Calculated properties

[DFT-PBEsol] orthorhombic Ba₃BiAs₄ [Immm]: E_form = -0.83 eV per atom
[SevenNet-l3i5 (machine-learned potential)] cubic RhBiSe [P2₁3], +2% equibiaxial strain in (111): mean atomic volume = 22.1 A^3/atom
[MS2] Cd3ZnS3Se [P4/mmm]: density of states N(E) averaged over approximately E_F ± 0.2 eV = 0.153 states/eV per atom
[DFT-r2SCAN] orthorhombic Li₂SnTe₃ [Imm2]: E_form = -0.70 eV per atom
[DFT-PBEsol] monoclinic Rb₂LaBiS₄ [P2/m]: mean atomic volume = 28.9 A^3/atom
[DFT-r2SCAN] RuIr3O8 [Immm], -2% biaxial strain in the (100) plane: density of states N(E) averaged over approximately E_F ± 0.4 eV = 0.444 states/eV per atom, E(ε) − E(0) = 13.85 meV/atom, mean in-plane stress σ_∥ (positive = tensile) = -10.40 GPa
[DFT-PBEsol] CaCdNb4O12 [C2/m], -0.5% uniaxial strain along [010] (remark: doubtful): harmonic average of the effective mass of holes over crystal directions = 1.338 m_0
[rigid-ion Morse (force field)] tetragonal SrAl₂ZrO₆ [P4/mmm]: minimum optical phonon frequency ω_min at the Γ point (imaginary modes negative) = -139.5 cm^-1